Calculated properties

Within r2SCAN, orthorhombic MnMgB4 (space group #65) is found to have a Néel temperature of 315 K, a mean-field estimate of the ordering temperature of 560 K, a θ_CW of -124 K, an energy span of the magnon dispersion of 175 meV and a smallest spin wave velocity of 40 km s⁻¹. Within r²SCAN+rVV10 with HSE06 band edges, TlI (001) deposited on AlP (110) (remark: this method missed its lab check) is found to have a conduction band lineup (film measured from the substrate) of -0.40 eV. Within r²SCAN+rVV10, Sn2TeSe (space group R-3m) is found to have a ΔH_f of -0.35 eV per atom. Within r²SCAN with HSE06 band edges, a nickel dopant on a zinc site in orthorhombic VZn2N3 (space group #36) (remark: further charges may be stable) is found to have a (0/-) level's depth below the conduction band minimum of 0.22 eV. tetragonal FeSm2BaS5 (space group #140) was studied in r2SCAN, where its magnetic moment at the iron sites with 4f moments omitted equals 3.21 μ_B. amorphous Zr67La14B19 (at.%) was studied in r2SCAN (remark: a learned potential made the glass; the density missed its lab check), where its mean coordination by solid-angle shells equals 11.700 and its mean bond length by solid-angle shells equals 3.12 Å. Au-197 Moessbauer spectrometry of monoclinic Bi2In2Au2Rh (space group #12) was studied in r2SCAN, where its Mössbauer quadrupole splitting of gold equals -2.42 mm/s, its principal component of the electric field gradient at the gold site equals -22.2 ×10²¹ V/m² and its asymmetry parameter of the electric field gradient at Au equals 0.43. The oxygen vacancy in trigonal CsSbP2O8 (space group #147) (Wyckoff 2d, x = 1/3, y = 2/3, z = 0.15) was studied in r²SCAN with HSE06 band edges (remark: further charges may be stable), where its (2+/+) level relative to the valence band maximum equals 1.89 eV.